At the r2SCAN+rVV10 level, the Hf(10-10)/BaAl2Te4(100) interface (remark: this method failed a lab check: work of separation) shows a work of separation per unit area of 1.86 J m-2.
According to HSE06, Si substituting for Ga at the As-terminated ErAs(001)/GaAs(001) interface (1.56 x 10^14 cm^-2) (remark: a nearly equal site gives another shift; the Fermi level reaches a band edge; a coarse k-mesh; a lone dopant may differ; an idealized interface; the same calculation in r2SCAN failed its lab check on Si and Ge) has a Schottky barrier height change for electrons relative to the clean interface of -0.59 eV.
At the r2SCAN level, a crystalline VN electrode on HfO2 (remark: a learned potential made the glass; this method failed its lab check) shows an effective work function of 4.010 eV.
At the r2SCAN+rVV10 with HSE06 band edges level, a Re(0001) coating on rock salt-structured KBr(110) shows an n-type barrier height of 2.15 eV.
At the r2SCAN level, an InBi contact on SiGe(001) shows a γ_int of 0.64 J m-2.
According to r2SCAN+rVV10, the MgCO3(10-14)/FeBO3(10-14) interface has a work of separation per unit area of 1.69 J m-2, a minimum atom–atom distance between film and substrate of 2.05 angstrom and a potential step due to the interface dipole of -0.49 eV.
According to a dielectric-dependent hybrid+SOC, the Sr0.5Ca0.5Zr0.5Ti0.5O3/KTaO3 interface (substrate: KTaO3(001)) has a valence band offset of the first layer with respect to the second layer of -0.121 eV, a calculated energy gap of the first layer of 4.684 eV and a calculated energy gap of the second layer of 3.775 eV.
According to r2SCAN with hybrid band edges, amorphous Zn0.9Ga0.1O1.05 on 4H-SiC (remark: a learned potential made the glass) has a valence band offset of the semiconductor with respect to the insulator of 1.793 eV.
At the r2SCAN+rVV10 level, P6422 TaSi2(0001) on C2/c Y2SiO5(11-1) (remark: this method failed a lab check: work of separation) shows a work of separation per unit area of 1.32 J m-2.
According to r2SCAN, a crystalline HfVN2 electrode on ZrO2, with 7 interfacial O atoms per nm² (remark: a learned potential made the glass; this method failed its lab check) has an effective work function of 4.846 eV.
At the r2SCAN level, a crystalline AgPt electrode on Al2O3, with 7 interfacial O atoms per nm² (remark: a learned potential made the glass; this method failed its lab check) shows an effective work function of 6.617 eV.
At the dielectric-dependent PBE0 level, Hf2Sc2O7 on top of GaN (remark: a learned potential made the glass) shows a calculated dielectric film band gap (Eg) of 6.078 eV.